r2SCAN run on amorphous gallium zinc oxide with an atomic Ga:Zn ratio of 1:5, O atom (bonded to 1 Ga and 3 Zn; 2.87 Å from the defect) at interstitial H (charge -1; as a hydroxyl; nearest metals Zn at 2.4 Å, Zn at 2.4 Å, Zn at 2.6 Å, Zn at 2.6 Å and Zn at 2.7 Å) (remark: such values missed their lab check; a learned potential made the glass; metals trap two of the electrons, and in HSE06 such forms are almost never as stable as charge +1; includes a lasting rearrangement of the glass) finished: ¹⁷O NMR quadrupolar coupling parameter C_Q = -1.73 MHz, EFG asymmetry parameter η = 0.74
LAK on r2SCAN geometries run on amorphous mixed oxide of indium, gallium and zinc in the atomic proportions 4:2:3, O atom (bonded to 1 In, 1 Ga and 2 Zn at 1.88 to 2.41 Å), non-defective cell, melt-quench realization 2 (remark: such values missed their lab check; a learned potential made the glass) finished: ¹⁷O NMR quadrupolar coupling parameter C_Q = 2.44 MHz
r2SCAN run on amorphous mixed oxide of indium, gallium and zinc in the atomic proportions 3:1:2, O atom (bonded to 1 In, 2 Ga and 1 Zn; 3.42 Å from the defect) at an O vacancy holding two H (charge 0; as two H on metals; the missing O was bonded to 2 In and 1 Ga; nearest metals In at 1.8 Å, Ga at 2.1 Å, In at 2.4 Å, Ga at 3.1 Å and Zn at 3.4 Å) (remark: such values missed their lab check; a learned potential made the glass; includes a lasting rearrangement of the glass) finished: ¹⁷O NMR quadrupolar coupling parameter C_Q = 3.42 MHz, EFG asymmetry parameter η = 0.69
LAK on r2SCAN geometries run on non-crystalline InGaZnO₄, O atom (bonded to 3 In; 2.76 Å from the defect) at interstitial H (charge -1; as H on metal; nearest metals Ga at 1.6 Å, Ga at 2.6 Å, In at 2.7 Å, Zn at 2.9 Å and Ga at 3.0 Å) (remark: such values missed their lab check; a learned potential made the glass; usually not the lowest form at this charge) finished: ¹⁷O NMR quadrupolar coupling parameter C_Q = 4.33 MHz
HSE06 on r2SCAN geometries run on amorphous mixed oxide of indium, gallium and zinc in the atomic proportions 5:1:3, O atom (bonded to 3 In and 1 Ga; 3.21 Å from the defect) at interstitial H (charge +1; as a hydroxyl; nearest metals Zn at 2.4 Å, In at 2.7 Å, In at 2.9 Å, In at 2.9 Å and In at 2.9 Å) (remark: such values missed their lab check; a learned potential made the glass; includes a lasting rearrangement of the glass) finished: ¹⁷O NMR quadrupolar coupling parameter C_Q = -3.13 MHz
r2SCAN with semicore states run on amorphous In-Ga-Zn oxide (In:Ga:Zn = 4:1:1), O atom (bonded to 2 In, 1 Ga and 1 Zn at 1.89 to 2.37 Å), defect-free, quenched sample 2 (remark: such values missed their lab check; a learned potential made the glass) finished: ¹⁷O NMR quadrupolar coupling parameter C_Q = 1.00 MHz
HSE06 on r2SCAN geometries run on amorphous In-Ga-Zn oxide (In:Ga:Zn = 1:1:4), O atom (bonded to 4 Zn; 3.90 Å from the defect) at interstitial H (charge +1; as a hydroxyl; nearest metals Zn at 2.4 Å, Zn at 2.4 Å, Zn at 2.5 Å, Zn at 2.7 Å and Zn at 2.8 Å) (remark: such values missed their lab check; a learned potential made the glass) finished: ¹⁷O NMR quadrupolar coupling parameter C_Q = 2.98 MHz
LAK on r2SCAN geometries run on amorphous mixed oxide of indium, gallium and zinc in the atomic proportions 10:1:1, O atom (bonded to 4 In at 2.15 to 2.63 Å), non-defective cell, melt-quench realization 2 (remark: such values missed their lab check; a learned potential made the glass) finished: ¹⁷O NMR quadrupolar coupling parameter C_Q = 0.69 MHz
LAK on r2SCAN geometries run on amorphous mixed oxide of indium, gallium and zinc in the atomic proportions 2:2:1, O atom (bonded to 1 In and 2 Ga; 1.77 Å from the defect) at interstitial H (charge -1; as a hydroxyl; nearest metals Ga at 2.3 Å, In at 2.4 Å, In at 2.4 Å, Zn at 2.5 Å and Ga at 2.5 Å) (remark: such values missed their lab check; a learned potential made the glass; it may ionize in a larger cell; metals trap two of the electrons, and in HSE06 such forms are almost never as stable as charge +1) finished: ¹⁷O NMR quadrupolar coupling parameter C_Q = 4.66 MHz
r2SCAN run on amorphous mixed oxide of indium, gallium and zinc in the atomic proportions 3:2:1, O atom (bonded to 2 In and 1 Ga at 1.83 to 2.12 Å), non-defective cell, melt-quench realization 2 (remark: such values missed their lab check; a learned potential made the glass) finished: ¹⁷O NMR quadrupolar coupling parameter C_Q = 5.75 MHz, EFG asymmetry parameter η = 0.46
HSE06 on r2SCAN geometries run on amorphous mixed oxide of indium, gallium and zinc in the atomic proportions 1:3:2, O atom (bonded to 2 In, 1 Ga and 1 Zn; 3.38 Å from the defect) at interstitial H (charge +1; as a hydroxyl; nearest metals Zn at 2.4 Å, In at 2.4 Å, Zn at 2.5 Å, Zn at 2.7 Å and Zn at 2.7 Å) (remark: such values missed their lab check; a learned potential made the glass) finished: ¹⁷O NMR quadrupolar coupling parameter C_Q = -2.73 MHz
LAK on r2SCAN geometries run on non-crystalline Ga₂O₃, O atom (bonded to 3 Ga; 1.69 Å from the defect) at interstitial H (charge +1; as a hydroxyl; nearest metals Ga at 2.4 Å, Ga at 2.5 Å, Ga at 2.6 Å, Ga at 2.7 Å and Ga at 3.2 Å) (remark: such values missed their lab check; a learned potential made the glass) finished: ¹⁷O NMR quadrupolar coupling parameter C_Q = 4.50 MHz
r2SCAN run on amorphous indium gallium oxide with an atomic In:Ga ratio of 1:2, O atom (bonded to 1 In and 2 Ga; 3.46 Å from the defect) at interstitial H (charge -1; as H on metal; nearest metals Ga at 1.5 Å, Ga at 2.2 Å, Ga at 2.8 Å, Ga at 3.1 Å and Ga at 3.7 Å) (remark: such values missed their lab check; a learned potential made the glass; usually not the lowest form at this charge; includes a lasting rearrangement of the glass) finished: ¹⁷O NMR quadrupolar coupling parameter C_Q = 5.45 MHz, EFG asymmetry parameter η = 0.86
HSE06 on r2SCAN geometries run on amorphous indium zinc oxide with an atomic In:Zn ratio of 1:3, O atom (bonded to 1 In and 3 Zn; 3.35 Å from the defect) at an O vacancy (charge 0; the missing O was bonded to 1 In and 3 Zn; nearest metals Zn at 1.6 Å, Zn at 1.8 Å, In at 1.9 Å, Zn at 3.1 Å and Zn at 3.2 Å) (remark: such values missed their lab check; a learned potential made the glass; it may ionize in a larger cell) finished: ¹⁷O NMR quadrupolar coupling parameter C_Q = 1.54 MHz
LAK on r2SCAN geometries run on amorphous In-Ga-Zn oxide (In:Ga:Zn = 1:1:2), O atom (bonded to 2 Ga and 1 Zn; to 1 In, 2 Ga and 1 Zn without the defect; 2.57 Å from the defect) at interstitial H (charge +1; as a hydroxyl; nearest metals Zn at 2.3 Å, Zn at 2.6 Å, Zn at 2.6 Å, In at 2.7 Å and In at 2.8 Å) (remark: such values missed their lab check; a learned potential made the glass) finished: ¹⁷O NMR quadrupolar coupling parameter C_Q = 4.18 MHz
r2SCAN run on amorphous mixed oxide of indium, gallium and zinc in the atomic proportions 2:1:1, O atom (bonded to 1 In, 1 Ga and 2 Zn; 2.81 Å from the defect) at interstitial H (charge -1; as a hydroxyl; nearest metals In at 2.6 Å, Zn at 2.6 Å, In at 2.6 Å, In at 2.6 Å and Zn at 2.7 Å) (remark: such values missed their lab check; a learned potential made the glass; it may ionize in a larger cell; metals trap two of the electrons, and in HSE06 such forms are almost never as stable as charge +1) finished: ¹⁷O NMR quadrupolar coupling parameter C_Q = 2.14 MHz, EFG asymmetry parameter η = 0.83
r2SCAN with semicore states run on amorphous In-Ga oxide (In:Ga = 3:1), O atom (bonded to 2 In and 1 Ga at 1.90 to 2.17 Å), defect-free, quenched sample 4 (remark: such values missed their lab check; a learned potential made the glass) finished: ¹⁷O NMR quadrupolar coupling parameter C_Q = 6.30 MHz
HSE06 on r2SCAN geometries run on amorphous In-Zn oxide (In:Zn = 2:1), O atom (bonded to 4 In; 2.81 Å from the defect) at interstitial H (charge -1; as a hydroxyl; nearest metals In at 2.5 Å, Zn at 2.6 Å, In at 2.7 Å, In at 2.9 Å and In at 2.9 Å) (remark: such values missed their lab check; a learned potential made the glass; it may ionize in a larger cell; metals trap two of the electrons, and in HSE06 such forms are almost never as stable as charge +1; includes a lasting rearrangement of the glass) finished: ¹⁷O NMR quadrupolar coupling parameter C_Q = 2.05 MHz
r2SCAN run on amorphous mixed oxide of indium, gallium and zinc in the atomic proportions 2:1:3, O atom (bonded to 1 In, 1 Ga and 1 Zn; 3.20 Å from the defect) at interstitial H (charge +1; as a hydroxyl; nearest metals Zn at 2.3 Å, Zn at 2.4 Å, Ga at 2.5 Å, In at 2.9 Å and In at 2.9 Å) (remark: such values missed their lab check; a learned potential made the glass) finished: ¹⁷O NMR quadrupolar coupling parameter C_Q = 5.69 MHz, EFG asymmetry parameter η = 0.14
HSE06 on r2SCAN geometries run on non-crystalline In₂O₃, O atom (bonded to 3 In at 2.08 to 2.22 Å), non-defective cell, melt-quench realization 4 (remark: such values missed their lab check; a learned potential made the glass) finished: ¹⁷O NMR quadrupolar coupling parameter C_Q = 4.39 MHz